First-principles data

r2SCAN+rVV10 run on RbPt2IrSe6 [C2/m] finished: atomic volume = 29 Å³ per atom
r2SCAN meta-GGA run on Ca5Pt3 [P63/mcm] finished: atomic volume = 25 Å³ per atom
r2SCAN+rVV10 run on Cs5Ba4Nb4O16 [Cmcm, no. 63] finished: atomic volume = 20 Å³ per atom
r2SCAN meta-GGA run on Zr6Sn16TaMoO48 [P-31m, no. 162] finished: atomic volume = 12 Å³ per atom
r2SCAN meta-GGA run on LaAl3C3 [Pnma, no. 62] finished: atomic volume = 13 Å³ per atom
r2SCAN+U run on BeMnHfO4 [Pnma] finished: atomic volume = 11 Å³ per atom
r2SCANh run on Y8Al15TcN24 [P1, no. 1] finished: atomic volume = 12 Å³ per atom
HSE06+D3 run on MgCd2ZnGe4N8 [P-4, no. 81] finished: atomic volume = 12 Å³ per atom